First-principles data

TASK predicts that a near-interface V_O–H defect in an a-HfO2/ML MoS2 stack (1.1 Å into the amorphous HfO2 from interface 1) (remark: one site in one model; one charge is only metastable; the passivant doesn't stay bonded at the defect; includes a wider rearrangement of the stack; the same calculation in HSE06 missed its lab check) has a (+3/+2) charge transition level above the VBM of monolayer MoS2 of 5.84 eV, a (+3/+1) charge transition level above the VBM of monolayer MoS2 of 2.30 eV and a (+2/+1) charge transition level above the VBM of monolayer MoS2 of -1.24 eV. transition-state theory on PBEsol with r²SCAN+rVV10's prefactor predicts that a F adatom on Au(100) (remark: the same calculation in r2SCAN+rVV10 missed its lab check on barriers) has a jump rate per path along the easiest diffusion direction at 25 °C of 9.3e+09 s⁻¹, a jump rate per path along the easiest diffusion direction at 100 °C of 3.2e+10 s⁻¹ and a jump rate per path along the easiest diffusion direction at 250 °C of 1.3e+11 s⁻¹.